Computed values

monoclinic Ba4AsSe2Br [P2/m] by GLLB-SC (remark: doubtful) → m_e* 0.43 m0
triclinic SiAsS [P-1] by DFT (LDA) (remark: doubtful: it relaxed to a cell whose proportions differ from the given one's by over 8%) → m_e* 0.40 m0